First-principles data

r2SCAN+rVV10 predicts that Hf3O8Zr in Pm-3m, cubic has a hole mass (harmonic mean over directions) of 0.707 m_e.

GGA-PBE predicts that Ga5P2As3 in I-4m2 has a hole mass (harmonic mean over directions) of 0.152 m_e.

GFN1-xTB (tight binding) gives Mo2SSe7W2 in Cm, monoclinic (biaxially strained by +0.75% in the (100) plane) a hole mass (harmonic mean over directions) of 0.637 m_e, an energy relative to the unstrained cell of 1.187 meV/atom and a mean in-plane stress, positive in tension of 1.315 GPa.

GGA-PBE predicts that Cd3PbTe4 in R3m, rhombohedral has a hole mass (harmonic mean over directions) of 0.639 m_e.